DFT results

crystal & case & theory & remark & result \\
\hline
(0001)-cut slab of B4 (wurtzite, P63mc) GaN with 6 cationic layers and vacuum on both sides & 2×2 cell, with 3 × (Cl⁻ added on the positive face and H⁺ added on the negative face) per 35 Å² cell & r²SCAN+rVV10 & not checked against measurements & mean bond length of Cl bound to 1 cation (at the polarization's positive face) 2.20 Å; mean Bader charge of Cl bound to 1 cation (at the polarization's positive face) -0.60 e; average M–Cl_2c bond length on the positive polar face 2.41 Å; mean Bader charge of 2-coordinate chlorine at the positively polarised face -0.56 e; average M–N_4c bond length on the positive polar face 1.96 Å; mean Bader charge of 4-coordinate nitrogen at the positively polarised face -1.59 e \\
unsupported (011) nanosheet comprising 8 cationic layers of orthorhombic Pca21-HfO$_2$ & polar axis c, with 1 HCl taken up on each face per 37 Å² cell & r²SCAN+rVV10 & not checked against measurements; it may have no barrier to the lower form; only metastable & mean bond length of Cl bound to 1 cation (at the polarization's positive face) 2.41 Å; mean Bader charge of Cl bound to 1 cation (at the polarization's positive face) -0.68 e; average M–O_3c bond length on the positive polar face 2.10 Å; mean Bader charge of 3-coordinate oxygen at the positively polarised face -1.30 e; average M–(μ_2-OH) bond length at the P+ surface 2.18 Å; average Bader charge q$_B$ of OH bridging 2 cations on the positively polarised face -0.71 e \\
a free-standing (-101) film of 8 cation layers cut from monoclinic (P21/c) Hf0.5Zr0.5O2 & Hf and Zr in alternate planes, with 1 × (O replaced by 2 Cl) on each face per 35 Å² cell & r²SCAN+rVV10 & not checked against measurements & average bond length d of surface Cl atoms with 1 cation neighbor 2.37 Å; average net Bader charge of Cl with 1 cation neighbor at the surface -0.63 e; mean cation–Cl bond length for 2-coordinate Cl at the surface 2.60 Å; mean Bader charge q$_B$ of μ_2-Cl at the surface -0.67 e; mean cation–O bond length for 3-coordinate O at the surface 2.09 Å; mean Bader charge q$_B$ of μ_3-O at the surface -1.30 e \\
unsupported (101) nanosheet comprising 8 cationic layers of orthorhombic Pca21-ZrO$_2$ & polar axis c, with 1 × (O replaced by 2 Cl) on each face per 37 Å² cell, faces named by its polarization as cut & r²SCAN+rVV10 & not checked against measurements; the film left that phase as it relaxed, and what it became depends on the search & mean bond length of Cl bound to 1 cation (at the polarization's positive face) 2.38 Å; mean Bader charge of Cl bound to 1 cation (at the polarization's positive face) -0.64 e; average M–Cl_2c bond length on the positive polar face 2.71 Å; mean Bader charge of 2-coordinate chlorine at the positively polarised face -0.70 e; average M–O_3c bond length on the positive polar face 2.10 Å; mean Bader charge of 3-coordinate oxygen at the positively polarised face -1.30 e \\
substrate-free ($\bar{2}$01) film of beta-Ga$_2$O$_3$ (C2/m) made up of 6 cationic layers & indexed on a 12.2 × 3.0 × 5.8 Å cell, 2×1 cell, with 2 HCl taken up on each face per 45 Å² cell & r²SCAN+rVV10 & not checked against measurements & average bond length d of surface Cl atoms with 1 cation neighbor 2.14 Å; average net Bader charge of Cl with 1 cation neighbor at the surface -0.58 e; mean cation–O bond length for 3-coordinate O at the surface 1.89 Å; mean Bader charge q$_B$ of μ_3-O at the surface -1.30 e; average bond length d$_{avg}$ between surface OH and its 3 coordinating cations 2.07 Å; mean QTAIM charge of surface OH with 3 nearest-neighbour cations -0.65 e \\
(001)-cut slab of θ-Al$_2$O$_3$ (C2/m) with 6 cationic layers and vacuum on both sides & indexed on a 11.8 × 2.9 × 5.6 Å cell, 2×1 cell, with 2 HCl taken up on each face per 34 Å² cell & r²SCAN+rVV10 & not checked against measurements & average bond length d of surface Cl atoms with 1 cation neighbor 2.12 Å; average net Bader charge of Cl with 1 cation neighbor at the surface -0.79 e; mean cation–O bond length for 3-coordinate O at the surface 1.78 Å; mean Bader charge q$_B$ of μ_3-O at the surface -1.66 e; mean cation–O bond length for 4-coordinate O at the surface 1.93 Å; mean Bader charge q$_B$ of μ_4-O at the surface -1.68 e \\
freestanding anatase (I41/amd) TiO$_2$ (112) slab with 6 cation layers & with 1 HCl taken up on each face per 29 Å² cell & r²SCAN+rVV10 & not checked against measurements & average bond length d of surface Cl atoms with 1 cation neighbor 2.34 Å; average net Bader charge of Cl with 1 cation neighbor at the surface -0.61 e; mean cation–O bond length for 2-coordinate O at the surface 1.82 Å; mean Bader charge q$_B$ of μ_2-O at the surface -1.02 e; mean cation–O bond length for 3-coordinate O at the surface 1.96 Å; mean Bader charge q$_B$ of μ_3-O at the surface -1.15 e \\
a free-standing (101) film of 6 cation layers cut from rutile (P42/mnm) GeO2 & 2×1 cell, with 2 HCl taken up on each face per 46 Å² cell & r²SCAN+rVV10 & not checked against measurements & average bond length d of surface Cl atoms with 1 cation neighbor 2.26 Å; average net Bader charge of Cl with 1 cation neighbor at the surface -0.54 e; mean cation–O bond length for 2-coordinate O at the surface 1.79 Å; mean Bader charge q$_B$ of μ_2-O at the surface -1.23 e; mean cation–O bond length for 3-coordinate O at the surface 1.93 Å; mean Bader charge q$_B$ of μ_3-O at the surface -1.27 e \\